Calculations on hexagonal CrRu5B12 (space group #189) (spin-orbit: if heavy) with linear response in r2SCAN yield an electron-phonon coupling λ of 0.21.